First-principles data

* AlFeH6K in P312: MACE-MPA-0 (machine-learned potential) bulk modulus 54 GPa
* Se2Ti in Pa-3: GFN1-xTB (tight binding) bulk modulus 76 GPa
* A15 Fe in Pm-3n: DFT-PBEsol bulk modulus 229 GPa; vs experiment: Fe (Im-3m): bulk modulus = 173 GPa (single crystal, from single-crystal elastic constants)
* Al2SSn in I-42d: DFT-PBEsol bulk modulus 55 GPa
* SnHg5S6 in P2/m: PET-OMat-S (machine-learned potential) bulk modulus 38 GPa
* WCoNi6 in Fmmm: EAM (force field) bulk modulus 191 GPa
* In2Al2P3Sb in Cm: DFT-PBEsol bulk modulus 67 GPa
* Br2CaClRb in Cmcm: PET-MAD-S 1.6 (machine-learned potential) bulk modulus 21 GPa
* PtNi3Cu2 in P-3m1: DFT (r2SCAN) bulk modulus 202 GPa
* Y2HgAl in P4/mmm: DFT (r2SCAN) bulk modulus 69 GPa
* Ca2Au3Ga in R-3m: hybrid DFT (HSE06) bulk modulus 75 GPa
* SrPdTl in P-62m: DFT-PBEsol bulk modulus 58 GPa
* C4H14Br2CoN2O6 in P21/c: DFT (r2SCAN) bulk modulus 13 GPa
* Hf4VC2N3 in I4mm: SevenNet-l3i5 (machine-learned potential) bulk modulus 230 GPa
* IrMoO6Ru in P-3m1, P-3m1 order with 33% unlike pairs: MACE-MPA-0 (machine-learned potential) (remark: not the ground state) bulk modulus 306 GPa
* CoRuW in P63/mmc: PET-OMat-S (machine-learned potential) bulk modulus 285 GPa
* Mo5NbTa2 in I4/mmm: DFT (r2SCAN) bulk modulus 245 GPa
* KLiSbTl in R3m: DFT (r2SCAN) bulk modulus 18 GPa
* LiVPtHg in F-43m, on the lattice of LiVPtZn: DFT (LDA) bulk modulus 291 GPa
* Fe3Pt4Si in I4/mmm: PET-OMat-S (machine-learned potential) bulk modulus 171 GPa
* In4AlP3As2 in I-4m2, on the lattice of In4AlP3Sb2: DFT-PBEsol bulk modulus 41 GPa
* CoGe4Pt3 in Pm: DFT-PBEsol bulk modulus 172 GPa
* Zn3SnO in Pm-3m: SevenNet-0 (machine-learned potential) (remark: doubtful: the cell is unstable against strain in DFT) bulk modulus 57 GPa
* LiZn2AlSe4 in I-4: DFT-PBEsol bulk modulus 53 GPa